DFT results

Formula	Symmetry	System	Theory	Remark	Energy relative to the P3m1 structure [meV/atom]
4H-CSi	P63mc	P63mc (form 2) before relaxation	MACE-MPA-0 (machine-learned potential)	-	0.57
wurtzite ZnS	P63mc	-	DFT-r2SCAN	doubtful: it includes the strain energy of another functional's geometry	1.71